Simulation summary

## amorphous oxide of In and Ga in the atomic ratio 1:2, In atom (bonded to 6 O at 2.04 to 2.40 Å), pristine, quenched model 2
r²SCAN with semicore states results
remark: such values missed their lab check, which had only other elements; a learned potential made the glass
quadrupole coupling C_Q of ¹¹⁵In: -295 MHz

## 2H-tungsten diselenide, Ge substituting for Se (Ge_{Se})
G₀W₀@r²SCAN + r²SCAN+rVV10 relaxation energies results
remark: not converged with the cell's size; not checked against measurements
transition level above valence band (0/-1): 0.56 eV
transition level above valence band (-1/-2): 1.20 eV

## perovskite BaTiO3 with 1 Zr for Ti in 8 formula units, stress-free
HSE06 on r²SCAN+rVV10 geometries results
remark: not checked against measurements
energy relative to 0.875 perovskite BaTiO3 + 0.125 perovskite BaZrO3: 1.3 meV per formula unit

## 2H-phase MoSe₂ (P63/mmc) with 1.56% Br-for-Se substitution (dopant concentration 5.0×10²⁰ cm⁻³), bulk layered compound, periodic impurities in the neutral charge state, lattice vectors from r2SCAN+rVV10 before doping, SOC off
LAK on r²SCAN+rVV10 geometries results
remark: not checked against measurements
spectral weight kept by the unfolded band (at the Fermi surface): 58 %
share of the band on Br (at the Fermi surface): 3.2 %
share of the band on the replaced atom before doping (at the Fermi surface): 0.3 %

## 4H-silicon carbide, As substituting for C (As_{C}), 2b site, CN = 4 (Si), d_avg = 1.88 Å
r²SCAN with HSE06 band edges + a hydrogenic model with r²SCAN's band mass results
remark: the host's gap may be too narrow; this method missed its lab check
transition level above valence band (+1/0): 3.09 eV
transition level below conduction band (+1/0): 0.05 eV
measured: SiC (4H, P63mc): defect level below the conduction band 66.8 meV, or 0.0668 eV (for As, donor, hexagonal site)

## the gas-phase reaction AlMe2(OtBu) → AlMe2 + OtBu
a collision-limit estimate on ωB97M(2)//PBE0-D3(BJ) results
remark: not checked against measurements
log10 of an upper bound on the high-pressure rate constant in s⁻¹ (200 °C): -35.9
log10 of an upper bound on the high-pressure rate constant in s⁻¹ (300 °C): -26.3
log10 of an upper bound on the high-pressure rate constant in s⁻¹ (400 °C): -19.5

## loss of F⁻ from SiHF₂Br on gas-phase electron attachment to leave neutral SiHFBr
PBE0-D3(BJ)//ωB97X-D3(BJ) results
remark: not checked against measurements
thermochemical threshold energy at 0 K: 3.26 eV

## reaction Ti(CH3)CpCl2* + H* → TiCpCl2* + CH4* on Al-terminated Al3Ti(110)
optB88-vdW//rev-vdW-DF2 results
remark: this method puts whole depositions too far uphill
reaction energy (each species adsorbed separately): -1.15 eV

## amorphous Si₄₄N₆₂H₂₆ (a model of SiN:H at 20 at.% H concentration), one NO molecule, at one cell's bottleneck, in a ring of 8 Si and 8 N atoms, centred 1.18 Å from the nearest atom of the undisturbed glass, closest contact N to N 1.94 Å, at the transition state
r²SCAN+rVV10 results
remark: the glass is a bond-switching model; the search can miss sites where the gas takes an electron or reacts; for the intact gas, which may also react with the glass; the gas is partly an ion, which semilocal DFT favours
harmonic wavenumber of the guest with the glass held still (highest mode): 1670 cm-1
harmonic wavenumber of the guest with the glass held still (2nd highest mode): 490 cm-1
harmonic wavenumber of the guest with the glass held still (3rd highest mode): 300 cm-1
harmonic wavenumber of the guest with the glass held still (4th highest mode): 270 cm-1
harmonic wavenumber of the guest with the glass held still (5th highest mode): 240 cm-1

## the reaction MoO2Br2* → MoOBr2* + O* on Mo(110) precovered with 5.3 Br per nm², 1.12 nm² cell
rev-vdW-DF2 results
remark: this method missed its lab check on clean surfaces' barriers; the layer rearranges into a higher form than its reference, and a lower one may exist; the saddle has no imaginary mode on a rigid slab
activation barrier from the adsorbed reactant: 0.16 eV

## cubic diamond (carbon), substitutional Ni (Ni_{C}), μ_tot(q = +1) = 1 μB, μ_tot(q = 0) = 2 μB
DD-r²SCAN results
remark: the spin is unsure; such values missed their lab check
vertical emission energy if radiative (electron capture at charge +1): 3.88 eV
vertical photoionization energy (electron release from charge 0): 4.31 eV
vertical emission energy if radiative (hole capture at charge 0): 1.28 eV
vertical photoionization energy (hole release from charge +1): 1.70 eV

## bare TiN(100), reaction Ru(tmm)(CO)3 → Ru(tmm)(CO)2* + CO* (Ru(tmm)(CO)3 = tricarbonyl(trimethylenemethane)ruthenium) at a full inhibitor layer of CF3COOH (bound by CF3COOH → C2O2F3* + ½ H2; 5.6 per nm²), less one molecule per cell,, 1.78 nm² cell
r²SCAN+rVV10 results
remark: not checked against measurements
reaction energy (from the separated reactants to the adsorbed products): 0.30 eV

## amorphous oxide of In and Ga in the atomic ratio 1:1, H atom (neighbours Ga at 1.69 Å (which has 4 O), In at 2.03 Å (5 O); nearest O at 2.48 and 2.48 Å) at interstitial H (charge -1; as H on metal; nearest metals Ga at 1.7 Å, In at 2.0 Å, In at 2.7 Å, Ga at 3.0 Å and In at 3.6 Å)
r2SCAN results
remark: such values missed their lab check, which had only other elements; a learned potential made the glass; usually not the lowest form at this charge
quadrupole coupling C_Q of ²H: 0.071 MHz
field-gradient asymmetry η: 0.17

## gas-phase DEA reaction e⁻ + AgS → Ag⁻ + S
ωB97M-V//ωB97X-D3(BJ) results
remark: not checked against measurements; unsure, as CCSD(T) disagrees
thermochemical threshold energy at 0 K: 1.33 eV

## LuAu3Al7 (space group R-3c), r2SCAN structure
HSE06 + Boltzmann transport with a constant mean free path results
remark: not checked against measurements
transverse orbital magnetoresistance Δρ/ρ (averaged over three axes, with field times mean free path at 100 T nm): 2.3 %
transverse orbital magnetoresistance Δρ/ρ (averaged over three axes, with field times mean free path at 1000 T nm): 53 %
longitudinal orbital magnetoresistance Δρ/ρ (averaged over three axes, with field times mean free path at 100 T nm): 1.5 %
longitudinal orbital magnetoresistance Δρ/ρ (averaged over three axes, with field times mean free path at 1000 T nm): 29 %

## gaseous Hdmpd⁺, doublet, cation of: 2,4-dimethyl-1,3-pentadiene
ωB97X-D3(BJ) results
shortest C-H bond length: 1.094 Å
longest C-H bond length: 1.105 Å
shortest C-C bond length: 1.394 Å
longest C-C bond length: 1.503 Å

## clean Ag(111) single-crystal surface, ordered monolayer of the thiol C4H10S (R-SH → RS* + ½ H2, R = butyl), molecules packed at 5.56 per nm², 2 to a cell
r²SCAN+rVV10 on rev-vdW-DF2 geometries results
remark: this kind of calculation missed its lab check; without the metal adatoms that real thiolates bind; such changes were mostly too negative
change in work function on coating: -0.86 eV

## N₂H₄-adsorbed hydroxylated α-Al₂O₃ (0001) surface, 15.3 bridging OH groups/nm², not dissociated, surface concentration 0.73E14 cm-2
r²SCAN+rVV10 results
net Bader charge on the adsorbate: 0.04 e
vacuum level shift on adsorption: -0.52 eV

## TaSi₂ (tantalum disilicide) (space group P6₂22, hexagonal), Ta vacancy (V_{Ta})
PBEsol + transition-state theory with r²SCAN vibrations results
remark: the same calculation in r2SCAN missed its lab check on diffusion in compounds; a lower path may exist
log10 of the defect's own diffusion coefficient in cm²/s at 300 °C (in the basal plane): -44.8

## gas-phase electron-impact dissociative ionization AlCl₂(NCO) + e⁻ → Cl⁺ + AlCl(NCO) + 2e⁻
PBE0-D3(BJ)//ωB97X-D3(BJ) results
remark: not checked against measurements
thermochemical threshold energy at 0 K: 17.86 eV

## rutile TiO₂, (101) film at +0.5% biaxial strain, space group P1, the ideal rutile cell's axes, single domain at 0 K and fixed strain
PBEsol results
remark: the same calculation in r2SCAN+rVV10 missed its lab check; its symmetry isn't settled; r2SCAN+rVV10 missed a lab check of how strain shifts anatase's soft mode; undoped rutile TiO2 comes out much too soft
polarization induced by 1 MV/cm (normal to the film, in the softer sense): 34.15 μC/cm²
energy density stored at 1 MV/cm (normal to the film, in the softer sense): 11.09 J/cm³

## low-cristobalite SiO₂ (101) facet terminated by single silanols at 4.9/nm², Mo atom (in Cl3HMoS; bonded to 3 Cl and S, and to O of the surface) of the adsorbed product of the step O-MoCl4* + H2S → O-MoCl3(SH)* + HCl (earlier: MoCl5 binds at O-H and loses Cl as HCl), surface coverage 0.61 nm⁻²
r²SCAN ΔSCF on r²SCAN+rVV10 geometries results
remark: not checked against measurements; the product may have lower forms; less sure, as electrons probably drifted into a level that the hole pulls down; about the mean of a spin-split line; functionals disagree widely; less sure for a transition metal in a compound
core-level Mo 3d5/2 binding-energy shift (relative to Mo bonded to 6 C in gaseous hexacarbonylmolybdenum): 3.32 eV
final-state (screening) part of the Mo 3d5/2 shift (relative to Mo bonded to 6 C in gaseous hexacarbonylmolybdenum): -0.62 eV

## As on S's site in free-standing monolayer GaS
r²SCAN+rVV10 results
most stable charge with Fermi level in mid gap: -1 e

## Si(111):H (1 H per top Si), etch step (*Si)Ge(OH)3 + HCl(g) → *SiH + GeCl(OH)3(g) (HCl breaking the last Ge-Si back bond), computational cell spanning 1.15 nm² in the surface plane
r²SCAN+rVV10 results
remark: its k-points omit Γ, so the gap may be too wide
highest occupied level of the slab (before the step, relative to vacuum): -5.17 eV
lowest unoccupied level of the slab (before the step, relative to vacuum): -3.74 eV
highest occupied level of the slab (after the step, with any gaseous product gone, relative to vacuum): -5.05 eV

## clean (111) facet of Pt, reaction Mo(cht)(CO)3 → C10H7MoO3* + H* (by C-H scission; Mo(cht)(CO)3 = tricarbonyl(cycloheptatriene)molybdenum), surface cell area 1.07 nm², p = 10 Pa
transition-state theory on r²SCAN+rVV10 results
remark: this method missed its lab check on sticking probabilities; a lower, reacted state exists; crowded by its periodic images; its electronic state is in doubt
log10 of the reverse rate constant in s⁻¹ (250 °C): 7.0
log10 of the reaction probability per collision (250 °C): 0.0

## gas-phase dissociative electron attachment e⁻ + ZnMe(SH) → ZnMe + SH⁻
ωB97M-V//ωB97X-D3(BJ) results
remark: not checked against measurements
thermochemical threshold energy at 0 K: 1.46 eV

## nitrogen vacancy near the SiO₂/GaN(1-100) interface, 1.7 Å into the GaN from interface 1, total charge +2, reaction: H in the N vacancy → the vacancy + H on a nearby anion
HISS + transition-state theory with a kT/h prefactor results
remark: one path at one site in one model; not checked against measurements
log10 of the zero-point-corrected forward rate per second (at 125 °C): -11.2
log10 of the zero-point-corrected forward rate per second (at 400 °C): -1.1
log10 of the zero-point-corrected reverse rate per second (at 125 °C): -8.2
log10 of the zero-point-corrected reverse rate per second (at 400 °C): 0.6

## surface reaction SiN(CH₃)₂* + H* → HN(CH₃)₂* + Si* on the Si-terminated NbSi₂(10-12) surface
harmonic transition-state theory on RPBE//rev-vdW-DF2 results
remark: the saddle is only one stage's, and another may be higher; DFT didn't follow the whole path
log10 of the forward rate constant in s⁻¹ (200 °C, per site at unit coverages): -2.6
log10 of the forward rate constant in s⁻¹ (300 °C, per site at unit coverages): 0.0
log10 of the forward rate constant in s⁻¹ (400 °C, per site at unit coverages): 1.8
log10 of the backward rate constant in s⁻¹ (300 °C, per site at unit coverages): 6.3

## gas-phase reaction CrCp(CO)2(NO) → CrCp(CO)2 + NO
a collision-limit estimate on ωB97M-V//PBE0-D3(BJ) results
remark: not checked against measurements; unsure, as CCSD(T) disagrees
log10 of an upper bound on the high-pressure rate constant in s⁻¹ (200 °C): -3.0
log10 of an upper bound on the high-pressure rate constant in s⁻¹ (300 °C): 1.0
log10 of an upper bound on the high-pressure rate constant in s⁻¹ (400 °C): 3.7

## e + Ta(CF₃)Cl₄ → CF₃ + TaCl₄+ + 2e (dissociative ionization, gas phase)
B2GP-PLYP-D3(BJ)//ωB97X-D3(BJ) results
remark: not checked against measurements
thermochemical threshold energy at 0 K: 9.21 eV

## decomposition of surface-bound CHCCHCCH to surface-bound CHCCHCC and hydrogen adatom on Ru(0001)
optB88-vdW//rev-vdW-DF2 results
remark: the same calculation in rev-vdW-DF2 missed its lab check
activation barrier from the adsorbed reactant: 0.87 eV

## (0001)-oriented β-Si₃N₄ covered by NH₂ and NH species at respective areal densities of 6.0 and 6.0 per nm², etch step (*N)2SiF2 + HF(g) + MeOH(g) → (*N)SiF3 + *NH + CH3OH(g) (HF breaking the Si-N back bond, with MeOH as the proton's relay; once the site has reacted with 1 HF; the site also has a dative bond to *NH2), computational cell spanning 1.50 nm² in the surface plane
r²SCAN+rVV10 results
remark: not checked against measurements
reaction energy (from the separated reactants to the separated products): -0.72 eV
reaction energy (from the separated reactants to the adsorbed products, before desorption): -1.27 eV